Simulation summary

Within r²SCAN, KSrNb2O6F (Immm) is found to have an electronic permittivity of 3.64, an ionic permittivity of 21.4, a refractive index of 1.91, a birefringence of 0.247, a reflectance below the gap of 0.098 and an electronic polarisability of 18.6 Å³ per formula unit.

Within r2SCAN+U+rVV10, CsCoCl3 (P6_3/mmc) is found to have a net magnetic moment of 0.00 μB per atom.

Within r²SCAN, ZnS (P3m1) is found to have a highest phonon frequency of 343 cm-1, a highest longitudinal phonon frequency at gamma of 343 cm-1, a mean phonon frequency of 213 cm-1, a Debye temperature of the mean phonon frequency of 409 K, a widest phonon gap of 65 cm-1 and a zero point energy of 39.6 meV/atom. Experiment gives ZnS (cubic, F-43m) a zone-centre LO phonon of 349 cm⁻¹. Experiment gives ZnS (sphalerite, F-43m) a Debye temperature of 310 K.

CsLaP4O12 (P21) was studied in r²SCAN (remark: signs depend on the cell's orientation), where its piezoelectric strain coefficient (d34) equals -0.5 pC/N and its piezoelectric strain coefficient (d36) equals 5.1 pC/N.

Within r²SCAN, CaRuO3 (Cmcm) (at 600 K) is found to have a lattice thermal conductivity (a) of 12 W/(m K), a lattice thermal conductivity (b) of 4.4 W/(m K) and a lattice thermal conductivity (c) of 7.3 W/(m K).

CdZnTe2 (P-4m2) was studied in r2SCAN+rVV10 and r2SCAN, where its elastic constant (C11) equals 75.7 GPa, its elastic constant (C12) equals 25.1 GPa, its elastic constant (C13) equals 39.9 GPa, its elastic constant (C33) equals 63.9 GPa, its elastic constant (C44) equals 24.3 GPa and its elastic constant (C66) equals 11.2 GPa.

Within r²SCAN, IrPSe (Pca2_1) (remark: without LO-TO splitting) is found to have a highest zone-center phonon frequency of 440 cm⁻¹.

Within r2SCAN+rVV10, Ga2Te3 (Cc) is found to have a mean on site force constant (Ga) of 124 N/m and a mean on site force constant (Te) of 107 N/m.